When hexagonal BaPdO3 [P63/mmc] is calculated with DFT (PBEsol), the lowest optical phonon at the zone centre (negative if imaginary) is -60.33 cm⁻¹.

We ran DFT (r2SCAN) on cubic Nb3WO8 [Pm-3m] (+1.6% uniaxial strain along [111]) (remark: without LO-TO splitting) and found that its highest zone-center phonon frequency is 553 cm⁻¹.

When tetragonal TiAgZnIn [P4mm] is calculated with LAK, the formation energy is -0.07 eV per atom.

When Pd3In2 [I4/mmm] (on the lattice of Pd3Al2) is calculated with DFT (r2SCAN), the lowest optical phonon at the zone centre (negative if imaginary) is 128.5 cm⁻¹.

We ran DFT (PBEsol) on HfPtNiGa [F-43m] and found that its density of states within about 0.2 eV of the Fermi level is 0.619 states/eV per atom and its mean Fermi velocity is 4.345 10⁵ m/s.

We ran DFT (r2SCAN) on monoclinic Pb5S2Te3 [C2/m] (remark: without LO-TO splitting) and found that its highest zone-center phonon frequency is 207 cm⁻¹.

When RuWO5 [I4mm] is calculated with hybrid DFT (HSE06) (remark: doubtful), the formation energy is -1.31 eV per atom.

We ran DFT (PBEsol) on LiO [P-6m2] and found that its static dielectric constant is 10.0.

We ran r2SCAN+D3(BJ) on trigonal Pt5Se6Te4 [P3m1] (+1.5% uniaxial strain along [11-20]) and found that its density of states within about 0.4 eV of the Fermi level is 0.308 states/eV per atom, its energy relative to the unstrained cell is 1.900 meV/atom and its uniaxial stress, positive in tension is 1.857 GPa.

When PCl3 [P-1] is calculated with PET-OMAD-S+D3(BJ) (machine-learned potential), the lowest optical phonon at the zone centre (negative if imaginary) is 31.62 cm⁻¹.

We ran DFT (PBEsol) on monoclinic LiSePS [Pm] and found that its volume is 18.4 Å³ per atom.

When hexagonal Ti4GaSiC2 [P-6m2] is calculated with DFT (r2SCAN), the resistivity from phonons at 300 K (in the basal plane) is 17.05 μΩ cm, the resistivity from phonons at 300 K (along c) is 33.77 μΩ cm, the electron-phonon coupling constant λ is 0.251 and the electrons' mean free path at 300 K is 9.195 nm.

We ran DFT (r2SCAN) on monoclinic Ga2Si2O7 [C2/m] (on the lattice of Al2Si2O7) and found that its mean distance to the nearest neighbour is 1.656 Å and its mean distance from the Ga site to its 6 nearest neighbours is 1.968 Å.

We ran DFT (r2SCAN) on monoclinic AgK2Rb2F5 [C2/m] and found that its mean distance from the Ag site to its 6 nearest neighbours is 2.550 Å.

When orthorhombic WIrO4 [Cmmm] is calculated with mBEEF, the volume is 11.0 Å³ per atom.

We ran hybrid DFT (HSE06) on BaPtZnGe2 [I-4m2] and found that its calculated band gap is 0.00 eV.

We ran DFT (r2SCAN) on hexagonal YNiBi [P63/mmc] and found that its volume is 22.2 Å³ per atom.

We ran MACE-MPA-0 (machine-learned potential) on monoclinic Cs2KTl3I6 [Cm] and found that its volume is 50.5 Å³ per atom.

When triclinic Na3LuBrCl5 [P1] is calculated with DFT (r2SCAN) (remark: without LO-TO splitting), the highest zone-center phonon frequency is 269 cm⁻¹.

We ran DFT (r2SCAN) on In4GaPAs4 [R3m] (+3% biaxial strain in the (0001) plane) and found that its lattice constant a is 4.356 Å, its lattice constant c is 51.05 Å, its density is 5.104 g/cm³, its mean distance to the nearest neighbour is 2.584 Å, its shortest distance from Ga to its first shell of neighbours is 2.367 Å and its longest distance from Ga to its first shell of neighbours is 2.612 Å.

We ran DFT (PBEsol) on orthorhombic Mn5Si [Cmmm] (at 8 GPa) (remark: without LO-TO splitting) and found that its highest zone-center phonon frequency is 412 cm⁻¹.

We ran hybrid DFT (HSE06) on tetragonal NiCu4 [I4/m] (+2.4% biaxial strain in the (001) plane, other dimensions held) and found that its lowest optical phonon at the zone centre (negative if imaginary) is 138.8 cm⁻¹.

We ran SevenNet-0 (machine-learned potential) on rhombohedral MgPO3 [R-3] and found that its formation energy is -1.72 eV per atom.

When PbHg3ZnTe5 [R3m] is calculated with PBE0, the calculated band gap is 1.34 eV.